Calculated properties

When a boron dopant on a carbon site (site 2 of 4) in NbSi₃C₄ (P3m1) (1-in-16 replacement) is calculated with PBEsol, the mean density of states in a window of roughly ±0.4 eV centred on EF is 0.283 states/eV per atom.